Simulation summary

formula; space group; system; theory; remark; workfunction [eV]
La2Cu2O5; Pbam; (100) surface, 10.8 Å film; HSE06 hybrid DFT; -; 3.6
Ru5Rh(10-10) surface; R32; 5.4 Å film; HISS; -; 4.5
Ba3Au4; -; (010) slab, about 12 Å thick, with Ni for the outermost Au; DFT (PBEsol); -; 2.5
CaRuP; -; (100) slab, about 12 Å thick (on the ordered crystal's own axes); HSE12; -; 3.1
FeCoPt2(100) surface; I4/mmm; 9.4 Å film; DFT-LDA; -; 5.4
Ca2MgPt2; -; (100) slab, about 9 Å thick; r2SCAN meta-GGA; -; 3.2
Pt3Pd2Zn4(11-20) surface; P-3m1; 8.5 Å film; r2SCAN+rVV10+SOC; -; 5.0
Sr3MgIn(001) surface; Cmcm; 11.5 Å film; DFT-LDA; -; 2.0
TaMn2S6; -; As(S) (next to 2 Mn and 1 Ta) in a sheet, 1 in 18; HSE06 hybrid DFT; doubtful: this k-mesh is coarse for a metal; 5.1
CoNiZn2(110) surface; Fm-3m; 8.0 Å film; r2SCAN meta-GGA; doubtful; 4.6
MoIr3Al2(110) surface; P4/mmm; 6.1 Å film; vdW-DF3-opt1; -; 5.0
La2Cr2CSi2(100) surface; I4/mmm; 7.9 Å film; HSE06 hybrid DFT; -; 2.9
RuRh4(10-11) surface; R-3m; 4.6 Å film; r2SCAN+SOC; -; 5.0
Y2CuAl3(10-10) surface; P63/mmc; 9.5 Å film; HSE06 hybrid DFT; -; 3.2
RuRh8; -; (100) slab, about 8 Å thick ({110} on the underlying cubic axes); r2SCAN meta-GGA; -; 4.4
NbSi2C3(010) surface; Imm2; 9.7 Å film; r2SCAN meta-GGA; -; 5.5
TaNbWMo; -; (110) film, about 9 Å thick, with Cu for the outermost Mo; DFT (PBEsol); -; 4.5
Ti6Ru5Ir(001) surface; Immm; 6.5 Å film; optB88-vdW; -; 4.3
Pd5Ag2(001) surface; C2/c; 10.7 Å film; DFT (PBEsol); -; 4.9
NbMoN(100) surface; P4/nmm; 6.1 Å film; HISS; -; 3.6
PtNiGe2(010) surface; P21/m; 3.6 Å film; DFT (PBEsol); -; 5.0
SnHgS2(100) surface; P-1; 7.5 Å film; DFT (PBEsol); -; 5.0
SnZnS2; P63mc; 2D sheet, 4 layers; DFT-LDA; doubtful; 3.7
Ca2Pd3; -; (110) slab, about 9 Å thick, with La for the outermost Ca; optB88-vdW; -; 3.4